According to r²SCAN + T-matrix and Boltzmann transport, the Li_Ga defect in indium gallium zinc oxide [#160] (ordered model, charge -2, no free-carrier scattering, 1e20 defects/cm³) (remark: this method missed its lab check on dopants that give free carriers; the real, disordered material conducts heat much less well) has a mean inverse phonon lifetime at 1.5 THz from the defect mass difference alone of 0.39 ns⁻¹ and a mean inverse phonon lifetime at 4 THz from the defect mass difference alone of 3.8 ns⁻¹.
According to PBEsol (partly with r²SCAN force constants) + T-matrix and Boltzmann transport, the Mn_Zn defect in zincite (zinc(II) oxide) (charge +1, 4 unpaired electrons, no free-carrier scattering, 1e20 defects/cm³) (remark: the same calculation in r2SCAN missed its lab check on dopants that give free carriers; leaves out scattering by the defect's spin or reorientation; from a small supercell, whose images affect the defect strongly; the longest shear waves are probably too slow; sensitive to a small gap between the defect's levels) has a mean inverse phonon lifetime at 0.5 THz from the defect mass difference alone of 0.00032 ns⁻¹ and a mean inverse phonon lifetime at 1 THz from the defect mass difference alone of 0.0049 ns⁻¹.
At the r²SCAN + T-matrix and Boltzmann transport level, Sr on Ga's site in beta-Ga2O3 [C2/m] (octahedral Ga site, charge -1, no free-carrier scattering, 1e20 defects/cm³) (remark: this method missed its lab check on dopants that give free carriers) shows a mean inverse phonon lifetime at 1.5 THz from the defect mass difference alone of 0.030 ns⁻¹, a mean inverse phonon lifetime at 2 THz from the defect mass difference alone of 0.12 ns⁻¹, a mean inverse phonon lifetime at 3 THz from the defect mass difference alone of 0.76 ns⁻¹, a mean inverse phonon lifetime at 4 THz from the defect mass difference alone of 5.1 ns⁻¹ and a mean inverse phonon lifetime at 6 THz from the defect mass difference alone of 4.1 ns⁻¹.
At the PBEsol (partly with r²SCAN force constants) + T-matrix and Boltzmann transport level, Er on In's site in bixbyite In2O3 [Ia-3] (C2-symmetric In site, charge +2, no free-carrier scattering, 1e20 defects/cm³) (remark: the same calculation in r2SCAN missed its lab check on dopants that give free carriers) shows a mean inverse phonon lifetime at 0.5 THz from the defect mass difference alone of 0.0036 ns⁻¹, a mean inverse phonon lifetime at 1 THz from the defect mass difference alone of 0.063 ns⁻¹, a mean inverse phonon lifetime at 1.5 THz from the defect mass difference alone of 0.39 ns⁻¹, a mean inverse phonon lifetime at 2 THz from the defect mass difference alone of 1.7 ns⁻¹, a mean inverse phonon lifetime at 3 THz from the defect mass difference alone of 13 ns⁻¹ and a mean inverse phonon lifetime at 4 THz from the defect mass difference alone of 17 ns⁻¹.